Simulation summary

1. Al(CH3CH(CH2)CH3)2Cp adsorbed on Al-terminated NiAl(100): optB88-vdW//rev-vdW-DF2 (remark: the same calculation in rev-vdW-DF2 missed its lab check on binding energies; a bond is so stretched that an adsorbate may be little more than its pieces; an adsorbate's ring lies on the surface, and has nearly left its metal) ΔG_ads (harmonic approximation, 200 °C, 10 Pa) -1.56 eV, ΔG_ads (harmonic approximation, 300 °C, 10 Pa) -1.22 eV, ΔG_ads (harmonic approximation, 400 °C, 10 Pa) -0.89 eV
2. Al(N(CH3)2)2Br adsorbed on Al-terminated D023-ZrAl3(110): optB88-vdW//rev-vdW-DF2 (remark: the same calculation in rev-vdW-DF2 missed its lab check on binding energies) ΔG_ads (harmonic approximation, 200 °C, 10 Pa) -1.46 eV, ΔG_ads (harmonic approximation, 300 °C, 10 Pa) -1.14 eV, ΔG_ads (harmonic approximation, 400 °C, 10 Pa) -0.82 eV
3. atomic F adsorbed on Al/Cu-terminated θ-CuAl2(101): r²SCAN+rVV10//rev-vdW-DF2 (remark: the same calculation in rev-vdW-DF2 missed its lab check on binding energies) ΔG_ads (harmonic approximation, 200 °C, 10 Pa) -4.40 eV, ΔG_ads (harmonic approximation, 300 °C, 10 Pa) -4.20 eV, ΔG_ads (harmonic approximation, 400 °C, 10 Pa) -4.00 eV
4. c-C(CH2)CHCHCHCH/Rh(100): rev-vdW-DF2 (remark: this method missed its lab check on binding energies) ΔG_ads (harmonic approximation, 200 °C, 10 Pa) -2.67 eV, ΔG_ads (harmonic approximation, 300 °C, 10 Pa) -2.38 eV, ΔG_ads (harmonic approximation, 400 °C, 10 Pa) -2.09 eV
5. AlCp adsorbed on Al/Ru-terminated RuAl(110): RPBE//rev-vdW-DF2 (remark: the same calculation in rev-vdW-DF2 missed its lab check on binding energies; an adsorbate's ring lies on the surface, and has nearly left its metal) ΔG_ads (harmonic approximation, 200 °C, 10 Pa) -0.20 eV, ΔG_ads (harmonic approximation, 300 °C, 10 Pa) 0.08 eV, ΔG_ads (harmonic approximation, 400 °C, 10 Pa) 0.36 eV